interstitial gallium near the interface between amorphous Al$_2$O$_3$ and the underlying amorphous InGa$_3$Zn$_2$O$_8$ (6.8 Å into the amorphous InGa3Zn2O8 from interface 1, bonded to 4 O at charge +3, bonded to 1 In + 3 O at charge +1) was studied in r²SCAN (remark: one site in one model; a metastable level in HSE06; the glass itself may hold the carrier; includes a wider rearrangement of the stack; not converged with the cell's size; the same calculation in HSE06 missed its lab check), where its transition level above valence band of amorphous InGa3Zn2O8 (+2/+1) equals 1.05 eV.

N_O defect near the interface between amorphous HfO$_2$ and the amorphous InGa$_3$Zn$_2$O$_8$ beneath it (z = 1.5 Å into a-InGa$_3$Zn$_2$O$_8$ (z = 0 at interface 1), bonding neighbors: 2 Ga, 1 Hf) was studied in HSE (remark: one site in one model; the glass itself may hold the carrier; includes a wider rearrangement of the stack; not converged with the cell's size; this method missed its lab check), where its transition level above valence band of amorphous InGa3Zn2O8 (+1/-1) equals 2.72 eV, its transition level below conduction band of amorphous InGa3Zn2O8 (+1/-1) equals 0.14 eV, its transition level above valence band of amorphous HfO2 (+1/-1) equals 2.21 eV and its transition level below conduction band of amorphous HfO2 (+1/-1) equals 3.35 eV.